Computed values

| Compound | Space group | Method | Calculated band gap [eV] |
|---|---|---|---|
| rhombohedral zinc dibromide | #166 | r2SCAN+D4 | 3.7 |
| hexagonal Rb2Zn2AsP | #187 | HSE06 | 1.2 |